Calculated properties

- monoclinic NbTaK2O6 (Cm): DFT (LDA) (remark: doubtful) ΔE_f -3.0 eV/atom
- HfWCSi (R3m): DFT-PBEsol ΔE_f -0.4 eV/atom
- monoclinic TeSe3O8 (C2): DFT-PBEsol ΔE_f -0.9 eV/atom
- tetragonal Al4Mo3 (I4/mmm): DFT-r2SCAN ΔE_f -0.2 eV/atom
- trigonal AlIn5P5As (P3m1): PET-OMAD-S (machine-learned potential) ΔE_f -0.2 eV/atom
- trigonal Sn3Ag3Cu4 (P3m1): OFR2 (remark: doubtful: it includes the strain energy of another functional's geometry) ΔE_f 0.1 eV/atom
- tetragonal RhPbBaGe2 (I4mm): DFT-r2SCAN ΔE_f -0.5 eV/atom
- Hg7S5SeTe (R3m): DFT-PBEsol ΔE_f -0.2 eV/atom